Simulation summary

Ga<sub>2</sub>Hg<sub>2</sub>S<sub>3</sub>Te (Pm, monoclinic); PBEsol; density of states within about 0.2 eV of the Fermi energy: 0.129 states/eV per atom
GaB<sub>2</sub>NSb<sub>2</sub> (P3m1, trigonal); r2SCAN+SOC; density of states within about 0.2 eV of the Fermi energy: 0.071 states/eV per atom
Al<sub>2</sub>Tl<sub>4</sub>Ca<sub>3</sub> (C2/m, monoclinic); PBEsol; density of states within about 0.2 eV of the Fermi energy: 0.428 states/eV per atom
Ti5Mo3 (P4/mmm), -2.25% uniaxial strain along [001], other dimensions held; r²SCAN; density of states within about 0.2 eV of the Fermi energy: 1.475 states/eV per atom; strain energy: 4.537 meV/atom; longitudinal stress in uniaxial tension (+) or compression (−): -4.329 GPa
RuPd3Ge4 (Pm); revTPSS; density of states within about 0.2 eV of the Fermi energy: 0.361 states/eV per atom
SeTe (C2/m, monoclinic), ε<sub>biax</sub> = +1% in the (001) plane; LDA (remark: doubtful: it relaxed to a cell whose proportions differ from the given one's by over 8%); density of states within about 0.2 eV of the Fermi energy: 0.393 states/eV per atom; average electron speed at the Fermi level: 7.584 10⁵ m/s; strain energy: 1.201 meV/atom; average in-plane normal stress (+ tensile, − compressive): 0.562 GPa
Fe<sub>3</sub>WSi<sub>2</sub> (P4/mmm, tetragonal), at a pressure of 6 GPa; SCAN+rVV10; density of states within about 0.2 eV of the Fermi energy: 0.356 states/eV per atom
Cu<sub>2</sub>Mo<sub>2</sub>Nb<sub>3</sub> (R3m, rhombohedral), at a pressure of 1.5 GPa; PBEsol (remark: doubtful: the average over energy may be far from the value at the Fermi level itself, and can even change the other way); density of states within about 0.2 eV of the Fermi energy: 1.117 states/eV per atom